Simulation summary

HSE06 gives Pa2NdO6 (Immm) (remark: 4f moments left out) a net moment of 0.00 μB/atom. r2SCAN gives Ca3Au2Cd3 (P-62m) a net moment of 0.00 μB/atom. r2SCAN predicts that In5CsS8 (C2/m) has a net moment of 0.00 μB/atom. r2SCAN+rVV10 predicts that Pr2CaTe4 (I-42d) (remark: 4f moments left out) has a net moment of 0.00 μB/atom. r2SCAN predicts that AuLaSrSi3 (Fmmm) has a net moment of 0.00 μB/atom. r2SCAN+rVV10 predicts that alpha-P4S4 has a net moment of 0.00 μB/atom. r2SCAN gives Pt6Mg2B (P4/mmm) a net moment of 0.00 μB/atom. r2SCAN gives OsK4O4 (C2/m) a net moment of 0.00 μB/atom. r2SCAN+rVV10 predicts that LiNa3TeO5 (P-1) has a net moment of 0.00 μB/atom. r2SCAN gives IrErSi (Pnma) (remark: 4f moments left out) a net moment of 0.00 μB/atom. r2SCAN+rVV10 gives AgPS3 (C2/m) a net moment of 0.00 μB/atom. r2SCAN gives SrB4Se7 (Pmn21) a net moment of 0.00 μB/atom.